* a single Ir adatom at a B step (with a triangular microfacet), with Al in every second site of its edge, of Ir(111): transition-state theory on PBEsol with r2SCAN+rVV10's prefactor (remark: the same calculation in r2SCAN+rVV10 missed its lab check on barriers; the adatom is metastable, as it's lower once it enters or rearranges the surface; the added element's arrangement is assumed) hopping rate per path along the step edge, at its foot, at 25 °C 0.0063 s⁻¹, hopping rate per path along the step edge, at its foot, at 100 °C 4.9 s⁻¹, hopping rate per path along the step edge, at its foot, at 250 °C 9500 s⁻¹, hopping rate per path along the step edge, at its foot, at 400 °C 640000 s⁻¹
* a single Mo adatom at a close-packed step, with Si in every second site of its edge, of Mo(110): transition-state theory on r2SCAN+rVV10 (remark: this method missed its lab check on barriers; the adatom is metastable, as it's lower once it enters or rearranges the surface; the slab's magnetism may be an artefact; the added element's arrangement is assumed) hopping rate per path along the step edge, at its foot, at 25 °C 0.86 s⁻¹, hopping rate per path along the step edge, at its foot, at 100 °C 280 s⁻¹, hopping rate per path along the step edge, at its foot, at 250 °C 200000 s⁻¹, hopping rate per path along the step edge, at its foot, at 400 °C 7.9e+06 s⁻¹
* a single Ag adatom at a B step (with a triangular microfacet) of Cu(111): transition-state theory on PBEsol with r2SCAN+rVV10's prefactor (remark: the same calculation in r2SCAN+rVV10 missed its lab check on barriers) hopping rate per path along the step edge, at its foot, at 25 °C 7.5e+06 s⁻¹, hopping rate per path along the step edge, at its foot, at 100 °C 8.9e+07 s⁻¹, hopping rate per path along the step edge, at its foot, at 250 °C 1.5e+09 s⁻¹, hopping rate per path along the step edge, at its foot, at 400 °C 7.1e+09 s⁻¹
* single Rh adatom at an A-type step on Rh(111) with Ge in every other edge site: transition-state theory on PBEsol (remark: the same calculation in r2SCAN+rVV10 missed its lab check on barriers; the adatom is metastable, as it's lower once it enters or rearranges the surface; the added element's arrangement is assumed) hopping rate per path along the step edge, at its foot, at 25 °C 0.73 s⁻¹, hopping rate per path along the step edge, at its foot, at 100 °C 260 s⁻¹, hopping rate per path along the step edge, at its foot, at 250 °C 220000 s⁻¹, hopping rate per path along the step edge, at its foot, at 400 °C 9.1e+06 s⁻¹
* single Ir atom adsorbed at the B step edge (triangular microfacet) of Ru(0001): transition-state theory on PBEsol (remark: the same calculation in r2SCAN+rVV10 missed its lab check on barriers) hopping rate per path along the step edge, at its foot, at 25 °C 0.0080 s⁻¹, hopping rate per path along the step edge, at its foot, at 100 °C 5.7 s⁻¹, hopping rate per path along the step edge, at its foot, at 250 °C 10000 s⁻¹, hopping rate per path along the step edge, at its foot, at 400 °C 630000 s⁻¹
* single Mo atom adsorbed at the B step edge (triangular microfacet) of Pt(111): transition-state theory on RPBE with PBEsol's prefactor (remark: the same calculation in r2SCAN+rVV10 missed its lab check on barriers; the adatom is metastable, as it's lower once it enters or rearranges the surface) hopping rate per path along the step edge, at its foot, at 25 °C 9800 s⁻¹, hopping rate per path along the step edge, at its foot, at 100 °C 480000 s⁻¹, hopping rate per path along the step edge, at its foot, at 250 °C 4.1e+07 s⁻¹, hopping rate per path along the step edge, at its foot, at 400 °C 4.9e+08 s⁻¹
* a single Rh adatom at a close-packed step of Ta(110): transition-state theory on PBEsol (remark: the same calculation in r2SCAN+rVV10 missed its lab check on barriers) hopping rate per path along the step edge, at its foot, at 25 °C 410 s⁻¹, hopping rate per path along the step edge, at its foot, at 100 °C 37000 s⁻¹, hopping rate per path along the step edge, at its foot, at 250 °C 6.2e+06 s⁻¹, hopping rate per path along the step edge, at its foot, at 400 °C 1.1e+08 s⁻¹